Calculated properties

## RbMn4AsTe3 (space group Amm2, #38)
r2SCAN+rVV10 results
average volume per atom: 31.3 Å3/atom

## TlTaB2O6 (space group Pmn21, #31)
DFT-HSE06 results
theoretical band gap: 5.01 eV

## TaTeSe (space group P63mc, #186)
optB86b-vdW results
magnetic moment: 0.00 Bohr magnetons per atom

## Li2CuSb (space group F-43m, #216)
DFT-HSE06 results
magnetic moment: 0.00 Bohr magnetons per atom

## CsPaS3 (space group Pm-3m, #221), temperature: 300
Boltzmann equation in PET-OMat (on a structure that the potential relaxed and DFT didn't) results
mean lattice thermal conductivity κL at 300 K (BTE, machine learning potential): 2.80 W/m-K
maximum directional lattice thermal conductivity κ_lat at T = 300 K (BTE with MLIP force constants): 2.80 W/m-K
phonon thermal conductivity κph in the direction where it is lowest, from the Boltzmann equation with an ML potential at 300 K: 2.80 W/m-K
ratio of κL along the most conductive direction to that along the least conductive at 300 K (Boltzmann transport, ML interatomic potential): 1.00
direction-averaged LTC in the isotopically pure limit at 300 K (MLP-based phonon BTE): 2.80 W/m-K
mean frequency-normalised phonon linewidth at 300 K from MLIP-based Boltzmann transport: 3.2 %

## Sr3CaMn2FeO10 (space group I4mm, #107)
DFT-r2SCAN results
average volume per atom: 11.6 Å3/atom

## Cs3AuSn4 (space group P-4m2, #115)
DFT-r2SCAN results
average volume per atom: 44.8 Å3/atom

## TlB2F7 (space group Pa-3, #205)
DFT-r2SCAN results
theoretical minimum vertical gap between the valence and conduction bands: 7.02 eV

## Ra2MnO4 (space group Fmm2, #42)
DFT-r2SCAN results
theoretical minimum vertical gap between the valence and conduction bands: 0.91 eV

## Ac4Cu3TeO12 (space group P-1)
DFT-r2SCAN results
highest magnetic moment on any atom: 0.60 μB
saturation magnetic polarisation Js: 0.04 T

## Ta4As2Te3 (space group R3m, #160)
r2SCAN+rVV10 results
average volume per atom: 21.2 Å3/atom

## AlSbF6 (space group R-3, #148)
r2SCAN+rVV10 results
ρ: 4.23 g/cm3
formation energy ΔEcp relative to the most competing phases: 107 meV/atom
cohesive energy (E_coh): 4.58 eV atom⁻¹

## Rb2ThCl6 (space group Fm-3m, #225)
DFT-HSE06 results
theoretical minimum vertical gap between the valence and conduction bands: 6.37 eV

## Cs8Co2S6Br3 (space group P1, #1)
r2SCAN+rVV10 results
remark: the magnetic order is undecided
highest magnetic moment on any atom: 2.27 μB
saturation magnetic polarisation Js: 0.00 T
energy of the lowest non-ferromagnetic order relative to the ferromagnetic state: -36 meV per magnetic atom

## CsCoCrSe2 (space group I-4m2, #119)
DFT-r2SCAN results
heat of formation: -0.74 eV atom⁻¹

## Os2VAl (space group Fm-3m)
DFT-r2SCAN results
formation energy ΔEcp relative to the most competing phases: -96 meV/atom
total density of states (TDOS) at EF: 0.16 per eV per atom

## AlAsO4 (space group I41md)
diffusion Monte Carlo on cohesion (with LDA's fixed nodes) results
DMC atomization energy per atom: 5.12 eV atom⁻¹

## SrMgZnN2 (space group P3m1)
DFT-r2SCAN results
magnetic moment: 0.00 Bohr magnetons per atom

## thallium hexachlorostannate (space group Fm-3m, #225)
DFT-HSE06 results
theoretical minimum vertical gap between the valence and conduction bands: 3.70 eV

## NiCrO(AsO4) (space group C2/c, #15)
r2SCAN+U results
theoretical minimum vertical gap between the valence and conduction bands: 2.04 eV

## Sr2Ag(BO3)2 (space group C2/m, #12)
DFT-r2SCAN results
ρ: 4.80 g/cm3
formation energy ΔEcp relative to the most competing phases: 13 meV/atom
cohesive energy (E_coh): 5.76 eV atom⁻¹

## U4Si2C3 (space group P4/mmm, #123)
DFT-PBE results
ρ: 11.90 g/cm3
formation energy ΔEcp relative to the most competing phases: 42 meV/atom
cohesive energy (E_coh): 6.61 eV atom⁻¹
total density of states (TDOS) at EF: 1.43 per eV per atom

## ScHf2Hg2 (space group I4/mmm, #139)
DFT-r2SCAN results
heat of formation: -0.29 eV atom⁻¹

## BiAuBr6 (space group P-1, #2)
DFT-HSE06 results
theoretical band gap: 2.14 eV

## Mg4Rh7As6 (space group Im-3m, #229)
DFT-r2SCAN results
heat of formation: -0.70 eV atom⁻¹

## U2SnN2 (space group I4/mmm, #139)
DFT-r2SCAN results
heat of formation: -1.31 eV atom⁻¹

## RaHfF6 (space group Fm-3m, #225)
PBE0 results
magnetic moment: 0.00 Bohr magnetons per atom

## CsNa2Bi3F12 (space group P3, #143)
DFT-PBE results
average volume per atom: 15.9 Å3/atom

## NdCuZnP2 (space group P2/m, #10)
DFT-PBE results
remark: 4f moments left out
magnetic moment: 0.00 Bohr magnetons per atom

## BaLa2U2O10 (space group R-3m, #166)
DFT-r2SCAN results
heat of formation: -3.55 eV atom⁻¹

## ordered TaTe0.5Se1.5 (space group R3m, #160)
rev-vdW-DF2 results
heat of formation: -0.68 eV atom⁻¹

## TbCr2Si2 (space group I4/mmm, #139)
DFT-PBE results
average volume per atom: 16.4 Å3/atom